Crystal & Space group & Theory & Bulk N(EF) [states/(eV atom)] \\
\hline
IrSi & Pnma & r2SCAN meta-GGA & 0.323 \\